According to r²SCAN, Ti3SnN (Cmcm) has a heat of formation of -1.08 eV atom⁻¹.

At the r²SCAN level, La2CoAgN (P4/mmm) shows a shear elastic modulus of 40.6 GPa, a Young's modulus E of 106 GPa, a Poisson's coefficient ν of 0.31, a crystal density of 7.37 g cm⁻³, a bulk modulus −V(∂P/∂V) of 89.9 GPa and a universal elastic anisotropy index of 0.77.

According to r²SCAN, Mg2Zr (C2/m) has a reflectance at 450 nm of 60 %, a reflectance at 550 nm of 61 %, a reflectance at 633 nm of 60 % and a reflectance at 650 nm of 60 %.

According to r²SCAN, Pd4Ag2Au5 (P-1) has a mean Bader effective charge QB of Pd of 0.02 e, a mean Bader effective charge QB of Ag of 0.24 e and a mean Bader effective charge QB of Au of -0.11 e.

According to r2SCAN+rVV10, RaHfAs2 (R-3m) has a density of states at the Fermi level with spin-orbit coupling of 0.14 per eV per atom.

According to r²SCAN, Pb2Gd2O7 (Fd-3m) has an effective mass of electrons of 0.34 m_e.

At the r²SCAN level, Heusler YAu2In (Fm-3m) shows a mean Bader effective charge QB of Y of 1.78 e, a mean Bader effective charge QB of Au of -1.10 e and a mean Bader effective charge QB of In of 0.42 e.

According to r²SCAN, RaCoAm2S5 (I4/mcm) has a heat of formation of -1.75 eV atom⁻¹.